With HSE06, we obtain for ordered Hg0.75Zn0.25Se (Amm2) a calculated band-gap energy of 0.30 eV. Calculations on AuAg2Sn3 (P63/mmc) (on the lattice of AuCu2Sn3) with HSE06 yield a calculated band-gap energy of 0.00 eV. Calculations on the Ti-Cu-Al compound TiCu3Al8 (C222) (at 3 GPa) with HSE06 yield a calculated band-gap energy of 0.00 eV. Calculations on calcium thiosilicate (P2_1/m) with HSE06 yield a calculated band-gap energy of 3.58 eV. With HSE06, we obtain for BeHg3S4 (I-42m) a calculated band-gap energy of 1.40 eV. With HSE06, we obtain for ordered RuCoSi0.75Ge0.25 (Pm) a calculated band-gap energy of 0.00 eV. With HSE06, we obtain for the Mo-Cr compound Mo8Cr (I4/mmm) (biaxial ε∥ = -2%, (001) plane) a calculated band-gap energy of 0.00 eV. Calculations on CH3N3O2S (P-1) with HISS yield a calculated band-gap energy of 6.42 eV.